Formula  Symmetry  Case  experiment  Functional  Remark  Result
cuprite (Cu$_{2}$O)  -  sheared by +1.5% between the [001] and [110] axes  unstrained Cu2O (Pn-3m): hole mass 0.58 m_e (cyclotron resonance)  PBE+D3(BJ)  -  direction-averaged hole mass m$_{h}$ (harmonic mean) 0.427 m_e
Na$_{5}$FBr$_{4}$  I4/mmm, No. 139  -  -  DFT (PBE)  -  direction-averaged hole mass m$_{h}$ (harmonic mean) 1.671 m_e
CaZnO$_{2}$  Cmmm, No. 65  -  -  r2SCAN meta-GGA  -  direction-averaged hole mass m$_{h}$ (harmonic mean) 3.518 m_e
Cd3ZnSe2Te2  Cm  -  -  DFT (PBE)  -  direction-averaged hole mass m$_{h}$ (harmonic mean) 0.129 m_e
ordered Sn$_{0.5}$Si$_{0.5}$O$_{2}$  Pc, No. 7  (001) in-plane biaxial strain of +4.5%  -  GLLB-SC  -  direction-averaged hole mass m$_{h}$ (harmonic mean) 5.922 m_e
Y$_{2}$CdS$_{4}$ thiospinel  -  -  -  DFT-LDA  -  direction-averaged hole mass m$_{h}$ (harmonic mean) 0.472 m_e
ordered ZnS$_{0.25}$Te$_{0.5}$Se$_{0.25}$  Pmm2, No. 25  -  -  mBJ  -  direction-averaged hole mass m$_{h}$ (harmonic mean) 0.370 m_e
Al2PAs  R3m  -  -  r2SCAN+D4  -  direction-averaged hole mass m$_{h}$ (harmonic mean) 0.309 m_e
In$_{3}$BP$_{4}$  P$\bar{4}$3m, No. 215  -  -  PBEsol+D3(BJ)  -  direction-averaged hole mass m$_{h}$ (harmonic mean) 0.456 m_e; Voigt–Reuss–Hill shear modulus 40.76 GPa; VRH Young's modulus 105.4 GPa; stiffness matrix element C11 121.7 GPa; stiffness matrix element C12 66.61 GPa
ordered YSc$_{0.5}$In$_{0.5}$N$_{2}$  P2/m, No. 10  -  -  AM05  -  direction-averaged hole mass m$_{h}$ (harmonic mean) 0.398 m_e
Zn2Sn3O8  C2/m  at 1.5 GPa  -  DFT (PBEsol)  doubtful  direction-averaged hole mass m$_{h}$ (harmonic mean) 2.442 m_e
PbSi$_{3}$C$_{4}$  P3m1, No. 156  -  -  DFT-LDA  -  direction-averaged hole mass m$_{h}$ (harmonic mean) 0.597 m_e; Voigt–Reuss–Hill shear modulus 150.2 GPa; VRH Young's modulus 357.1 GPa; stiffness matrix element C11 410.6 GPa; stiffness matrix element C12 99.83 GPa
ordered Ti$_{0.5}$Zr$_{0.5}$O$_{2}$  R$\bar{3}$m, No. 166  -  -  DFT (PBEsol)  -  direction-averaged hole mass m$_{h}$ (harmonic mean) 0.641 m_e
WO3  Cmcm  +0.8% biaxial strain in the (010) plane  -  DFT (PBE)  doubtful  direction-averaged hole mass m$_{h}$ (harmonic mean) 1.691 m_e
GaAlO3  Cm  -1.6% biaxial strain in the (100) plane  -  DFT (PBEsol)  -  direction-averaged hole mass m$_{h}$ (harmonic mean) 3.663 m_e; energy relative to the unstrained structure 4.606 meV/atom; mean in-plane stress σ$_{∥}$ (positive = tensile) -4.534 GPa
ordered CdSe$_{0.2}$Te$_{0.8}$  I$\bar{4}$, No. 82  +3% [110] uniaxial strain  -  DFT-LDA  -  direction-averaged hole mass m$_{h}$ (harmonic mean) 0.110 m_e; energy relative to the unstrained structure 3.025 meV/atom; longitudinal stress in uniaxial tension (+) or compression (−) 1.022 GPa